DFT results

We ran PBEsol on Au on Si's site in β-Si3N4 (space group P63/m) (charge -3, Au relaxed off the site) and found that its minimum principal value of the onsite force-constant tensor Φii of the gold atom is 6.3 eV/Å², its intermediate principal value of the onsite force-constant tensor Φii of the gold atom is 15.1 eV/Å² and its maximum principal value of the onsite force-constant tensor Φii of the gold atom is 30.9 eV/Å².